{"compound": "LiAl2", "space_group": "Fm-3m", "method": "DFT-r2SCAN", "mean density of states in a window of roughly ±0.2 eV centred on E_F [states/eV per atom]": 0.340, "mean Fermi speed [10⁵ m/s]": 11.79}
{"compound": "tetragonal TiIrCu2", "space_group": "P4/mmm, no. 123", "method": "DFT-r2SCAN", "mean density of states in a window of roughly ±0.2 eV centred on E_F [states/eV per atom]": 0.843, "mean Fermi speed [10⁵ m/s]": 2.750, "orientationally averaged unscreened plasma frequency [eV]": 4.028, "ħω_p,ab [eV]": 4.502, "Drude ħω_p (c-axis component) [eV]": 2.854, "mean ρ_0 × λ over crystal directions [10⁻¹⁶ Ω m²]": 10.39}